First-principles data

r²SCAN+rVV10 gives the reaction Si-C + H2 → Si-H + H-C of one molecule with one Si-C bond in a-SiCN:H (21 at.% H, Si$_{46}$N$_{32}$C$_{26}$H$_{28}$) (at one 1.9 Å bond picked as typical, with the attacked Si bonded to 3 N and 1 C, and the leaving C to 1 H and 3 Si at angles of 87°, 123° and 136° to the bond) (remark: the glass is a bond-switching model; other bonds change too; this glass's gap and easiest reactions may be those of defects) a ZPE correction to the barrier measured from the separated reactants (free gas and empty glass) of 0.13 eV.
r²SCAN+rVV10 predicts that the reaction O-H* + TiCp(NMe2)3 → O-Ti(NMe2)3* + CpH (first ligand exchange) on hydroxylated anatase TiO2(001), with 4.7 terminal OH per nm² (1.28 nm² cell) has a zero-point vibrational contribution to the energy of the activated complex, relative to the separated reactants of -0.14 eV and a zero-point vibrational energy (ZPVE) correction to the reaction energy between separated reactants and separated products of -0.07 eV.